DFT-r2SCAN predicts that a (202̄1)-oriented trigonal Cu₂NiGe surface in P3̄m1, No. 164 has a surface formation energy of 1.20 J/m^2. DFT-r2SCAN gives a (110)-oriented cubic W₃Co₂SiC surface in Fd3̄m, No. 227 a surface formation energy of 3.15 J/m^2. DFT-r2SCAN predicts that a (0001)-oriented hexagonal Bi₂Nb₃S₆ surface in P6₃/mcm, No. 193 has a surface formation energy of 0.40 J/m^2. DFT-r2SCAN gives a (311)-oriented orthorhombic BeGaB₃O₇ surface in C222₁, No. 20 a surface formation energy of 1.25 J/m^2. DFT-r2SCAN gives the (110) surface of P4O6 in Cmcm (another cut) a surface formation energy of 0.06 J/m^2. DFT-r2SCAN predicts that a (311)-oriented cubic TiNiZn₂ surface in Fm3̄m, No. 225 (nonmagnetic calculation) (remark: perhaps lowered by a distortion) has a surface formation energy of 1.63 J/m^2. r2SCAN+rVV10 predicts that a (100)-oriented monoclinic YBi₂₂MoAs₈Te₂₄ surface in Cm, No. 8 (remark: may be polar) has a surface formation energy of 0.35 J/m^2. DFT-r2SCAN predicts that the (40-3) surface of Ni5Pd7 in C2/m has a surface formation energy of 1.59 J/m^2. r2SCAN+rVV10 gives the (120) surface of RaAg2GeS4 in Ama2 a surface formation energy of 0.63 J/m^2. DFT-r2SCAN predicts that the (123) surface of Zr5In7Ga5Sn3 in I4/m has a surface formation energy of 0.81 J/m^2. DFT-r2SCAN predicts that a (112̄4)-oriented hexagonal SrCu₂Si surface in P6₃/mmc, No. 194 has a surface formation energy of 1.01 J/m^2. r2SCAN+rVV10 gives a (103)-oriented tetragonal BiCdO₂Br surface in P4mm, No. 99 a surface formation energy of 0.57 J/m^2.